First-principles data

Q: What does LAK on r2SCAN geometries give for a Zn atom (bonded to 4 O; to 5 O without the defect; 2.38 Å from the defect) at an O vacancy (charge +2; the missing O was bonded to 2 In, 1 Ga and 1 Zn; nearest metals Ga at 2.2 Å, Zn at 2.4 Å, In at 2.4 Å, In at 3.0 Å and Zn at 3.4 Å) in amorphous InGaZnO4 (a-InGaZnO4) (remark: such values missed their lab check; a learned potential made the glass)?
A: The C_Q (e²qQ/h) of ⁶⁷Zn is -20.2 MHz.

Task: estimate the ωB97M-V//r2SCAN+rVV10 result for the reaction O-SiHMe2* + H2O → O-SiMe2(OH)* + H2 (co-reactant's ligand exchange; following O-H* + SiH2Me2 → O-SiHMe2* + H2; the grafted Si is bonded to one O of the surface) on amorphous SiO2 with 4.1 OH groups per square nanometer (lateral cell area of 1.45 nm²) (remark: r2SCAN+rVV10 missed its lab check on barriers; one patch of a glass that a learned potential made).
Answer: barrier height referenced to the adsorbed state 1.49 eV, TS energy vs. separated reactants 0.99 eV and barrier for the back reaction of the adsorbed products 2.29 eV